B2 CoAl (#221), +0.8% equibiaxial strain in (001) by PET-OMat-S (machine-learned potential) -> energy difference ΔE with respect to the unstrained lattice 1.168 meV/atom, ⟨σ_∥⟩ (tension positive) 2.049 GPa
cubic InB₃N₄ (#215), -0.75% equibiaxial strain in (001) by DFT-r2SCAN -> energy difference ΔE with respect to the unstrained lattice 1.602 meV/atom, ⟨σ_∥⟩ (tension positive) -3.878 GPa